rhombohedral Zr2GaN (space group R-3m), fixed Ti2GaN cell by r²SCAN (remark: without LO-TO splitting) → maximum zone-center phonon frequency (no LO-TO splitting) 653 cm^-1
cubic LuPd2Sn (space group Fm-3m), under +2.25% shear between [001] and [110] by optPBE-vdW (remark: without LO-TO splitting) → maximum zone-center phonon frequency (no LO-TO splitting) 136 cm^-1